First-principles data

crystal & space group & theory & result \\
\hline
CeScBr$_{6}$ & P$\bar{3}$1m & HSE06 hybrid DFT & theoretical E$_{g}$ (direct) 3.49 eV \\
TlBiSnS$_{3}$ & P2$_{1}$/m & r2SCAN+rVV10 & tin electric field gradient (V$_{zz}$) -14.8 ×10²¹ V/m²; electric field gradient asymmetry η at the tin nucleus 0.23 \\